[r2SCAN+rVV10] Q³ α-cristobalite SiO2(101) surface (4.9 SiOH nm⁻²), band of the O-H stretch of weakly hydrogen-bonded OH bonded to Si (the lower in wavenumber of 2 such; one mode per cell) at the reacting site before the step O-SiMe3* + MoO2Cl2 → O-MoO2Cl* + SiMe3Cl (earlier: SiMe3(NMe2) binds at O-H and loses NMe2 as HNMe2), 1.6 nm² cell: average interatomic distance in the bonds that stretch = 0.968 angstrom, interatomic force constant along the bond axis, from the Cartesian Hessian = 47.1 eV/Å², H···O hydrogen bond distance = 2.34 angstrom
[r2SCAN+rVV10] Si(110) with adsorbed H covering the rest of the surface, band of the O-H stretch of OH bonded to Si (one mode per cell) at the reacting site after the step H2O(g) → OH* + H* (at two bonded surface atoms (bare Si and bare Si)), 1.3 nm² cell (remark: the product may have lower forms): average interatomic distance in the bonds that stretch = 0.964 angstrom, interatomic force constant along the bond axis, from the Cartesian Hessian = 48.3 eV/Å²
[rev-vdW-DF2] NH2/NH-terminated amorphous Si3N4 (4.3 NH2/nm², 4.3 NH/nm²), band of the C-H stretch of CH3 bonded to N (the 2nd highest in wavenumber of 3 such; one mode per cell) at the reacting site after the step N-H* + Hf(NMe2)4 → N-Hf(NMe2)3* + HNMe2, 1.2 nm² cell (remark: one small patch, and a learned potential made the glass; the product may have lower forms): average interatomic distance in the bonds that stretch = 1.107 angstrom